First-principles data

Formula, Space group, System, Method, Energy of formation [eV/atom]
Cr15Ta16WO88, R3m, -, r²SCAN+rVV10, -2.39
iridium pernitride (IrN2), "P2_1/c, No. 14", -, DFT-r2SCAN, 0.30
AuClO3Te, "P-1, No. 2", -, r²SCAN+rVV10, -0.70
CaZn2In, P63/mmc, -, DFT-r2SCAN, -0.19
Ag8Al8OS15, C2, no spin, DFT-r2SCAN, -0.98
AsPt8Sr2, "Amm2, No. 38", -, DFT-r2SCAN, -0.72
ZrMoO4, I41/amd, -, r²SCAN+U+rVV10, -2.92
lithium calcium silicate (Li2CaSiO4), "I-42m, No. 121", -, DFT-r2SCAN, -2.91
Lu2Mo3O12, Pbcn, -, DFT-HSE06, -2.57
CdInSbTe, "R3m, No. 160", -, r²SCAN+rVV10, -0.34
BGaLi2S4, "I-4, No. 82", -, DFT-r2SCAN, -1.04
orthorhombic LuFeO3, Pnma, -, r²SCAN+U, -2.84